DFT results

| Compound | Case | Functional | Remark | Result |
|---|---|---|---|---|
| bare W(110) | reaction [C3H8N]* + HfCl4 → Cl* + [C3H8N]HfCl3* at a full inhibitor layer of trimethylamine (bound by NMe3 → C3H8N* + ½ H2; 3.4 per nm²), 1.48 nm² cell, gas at 10 Pa | transition-state theory on r2SCAN+rVV10 | not checked against measurements; includes a rearrangement of the surface; the top may be a constrained point on the way into the layer; with estimated vibrations | log10 A (s⁻¹), reaction from the adsorbed state, 250 °C 11.3 |
| a-HfO₂ with an OH site density of 6.7 sites/nm² | reaction HfCl4 → HfCl3* + Cl* at a full inhibitor layer of pinacolborane (bound by HBpin + H* → BC6H12O2* + H2; 3.3 per nm²), less one molecule per cell,, 1.19 nm² cell, gas at 10 Pa | transition-state theory on HSE06-D3(BJ)//r2SCAN+rVV10 | not checked against measurements; from a constrained structure, not a true saddle; one patch of a glass that a learned potential made; the top may be a constrained point on the way into the layer; with estimated vibrations | log10[k(250 °C)/s⁻¹] for the adsorbed precursor state reacting 12.2 |
| bare (100) face of TiN | (cyclopentadienyl)tris(dimethylamido)zirconium adsorbed on a full inhibitor layer of butanethiol (bound by BuSH → C4H9S* + ½ H2; 5.6 per nm²), 1.78 nm² cell, gas at 10 Pa | transition-state theory on optB88-vdW//r2SCAN+rVV10 | not checked against measurements; the reference layer relaxed to a lower form; with estimated vibrations | log10 θ_eq of the intact molecule at 250 °C, neglecting reactions -8.6 |
| wurtzite CoO(0001) with 5.7 bridging OH per nm² (a model of cobalt's native oxide) | reaction O-H* + MoO2Cl2 → O-MoO2Cl* + HCl at a full inhibitor layer of aniline (bound by aniline + OH* → C6H6N* + H2O; 3.6 per nm²), 1.40 nm² cell | r2SCAN+rVV10 | not checked against measurements | energy of the transition state with respect to the separated reactants -1.19 eV; surface reaction barrier starting from the adsorbed state 0.76 eV; ΔE_TS, inhibited minus uninhibited surface, each at its best site 0.45 eV; ΔE, separated reactants → adsorbed products -1.59 eV; ΔE_rxn (separated reactants → separated products) -1.12 eV |
| clean Cu(111) surface | dimethylbis(methylcyclopentadienyl)hafnium adsorbed, 1.48 nm² cell, gas at 10 Pa | transition-state theory on rev-vdW-DF2//r2SCAN+rVV10 | this method missed its lab check on desorption | log10 θ_eq of the intact molecule at 250 °C, neglecting reactions -5.4 |
| a-SiO₂ with an OH site density of 4.1 sites/nm² | reaction O-H* + MoO2Cl2 → O-MoO2Cl* + HCl at a full inhibitor layer of octylphosphonic acid (bound by OctPO3H2 + OH* → PC8H18O3* + H2O; 4.1 per nm²), less one molecule per cell,, 1.45 nm² cell, gas at 10 Pa | transition-state theory on r2SCAN+rVV10 | not checked against measurements; from a constrained structure, not a true saddle; one patch of a glass that a learned potential made; the reference layer relaxed to a lower form; the slab has a lower form; the top may be a constrained point on the way into the layer; with estimated vibrations | Arrhenius activation energy of the reaction from the adsorbed state at 400 °C 0.12 eV; log10 A (s⁻¹), reaction from the adsorbed state, 400 °C 12.2; log10[k(400 °C)/s⁻¹] for the adsorbed precursor state reacting 11.3; log10(k_rev/s⁻¹) at 400 °C 11.4; log10 of the reaction probability per impingement at T = 400 °C -3.1 |
| clean Ru(0001) surface | reaction [C2H3O2]* + Ru(acac)2(CO)2 → [C2H3O2]Ru(acac)2(CO)* + CO (Ru(acac)2(CO)2 = bis(acetylacetonato)dicarbonylruthenium) at a full inhibitor layer of acetic acid (bound by AcOH → C2H3O2* + ½ H2; 7.6 per nm²), less one molecule per cell,, 1.57 nm² cell, gas at 10 Pa | transition-state theory on optB88-vdW//r2SCAN+rVV10 | not checked against measurements; an unconfirmed saddle; the separated products may be too high; the top may be a constrained point on the way into the layer; with estimated vibrations | base-10 logarithm of the per-site net rate in s⁻¹ at 150 °C, assuming no competing reactions -24.0; base-10 logarithm of the per-site net rate in s⁻¹ at 250 °C, assuming no competing reactions -20.1; base-10 logarithm of the per-site net rate in s⁻¹ at 350 °C, assuming no competing reactions -17.4 |
| amorphous MoO₃ with 4.1 OH/nm² (model of the native oxide on Mo) | reaction O-H* + Ru(EtCp)2 → O-Ru(EtCp)* + EtCpH (Ru(EtCp)2 = bis(ethylcyclopentadienyl)ruthenium) at a full inhibitor layer of ethanol (bound by EtOH + OH* → C2H5O* + H2O; 3.4 per nm²), less one molecule per cell,, 1.46 nm² cell, gas at 10 Pa | transition-state theory on HSE06-D3(BJ)//r2SCAN+rVV10 | not checked against measurements; from a constrained structure, not a true saddle; one patch of a glass that a learned potential made; the adsorbed precursor is ionized, so this holds only at about one per cell; with estimated vibrations | log10[k(250 °C)/s⁻¹] for the adsorbed precursor state reacting -7.5 |